When the (100) surface of Ba2NiOsO6 (Fm-3m) (ending in half a plane of Ba2O2 over NiOsO4) is calculated with r²SCAN, the isotropic surface stress f (tensile positive) is 2.2 N/m.
When the (201) surface of YGa6 (P4/nbm) (ending in Ga over Ga and YGa2) is calculated with r²SCAN, the isotropic surface stress f (tensile positive) is 0.5 N/m.